Simulation summary

Formula  Symmetry  Functional  Mean distance d_avg of the 6 nearest atoms from the Ti site [Å]
monoclinic Li2MgTiSe4  No. 10  r²SCAN  2.593
monoclinic TiSi3O8  No. 10  r²SCAN  1.928
monoclinic SnTiSi2O7  No. 5  r²SCAN  1.994
monoclinic TiReSn2S8  No. 12  r²SCAN  2.450
monoclinic ordered Hf0.5Ti0.5Se2  No. 12  r2SCAN+rVV10  2.577
monoclinic TiO2  No. 12  r²SCAN  1.957
monoclinic TiSn3Se8  No. 10  r2SCAN+D3(BJ)  2.596
monoclinic TiGeO4  No. 13  r²SCAN  1.962
monoclinic Ti3S5Se  No. 8  r2SCAN+D3(BJ)  2.437
monoclinic ordered TiS0.5Se1.5  No. 6  r2SCAN+D3(BJ)  2.513